Calculated properties

compound & symmetry & case & theory & remark & result \\
\hline
orthorhombic Co₃Ga₂Sb₂ & Immm & (100)-oriented surface & r2SCAN & perhaps lowered by a distortion & surface energy 0.35 J/m2 \\
CoTa3S6 & P6322 & - & r2SCAN & - & shear modulus G 66 GPa; Young's modulus E 159 GPa \\